Calculated properties

Crystal	Symmetry	Method	Result
ordered Mg0.2Cd0.8O (210) surface	I-4	r2SCAN	surface energy 1.02 J/m2
Sc4SbS2 (130) surface	Cmcm	r2SCAN	adsorption energy of whole NH3 in r2SCAN -1.07 eV
HfRu3Ga2 (10-10) surface	P-3m1	r2SCAN	work function 4.40 eV
Ba2Pt4Ge5	Cmcm	r2SCAN	volume 21.6 Å³/atom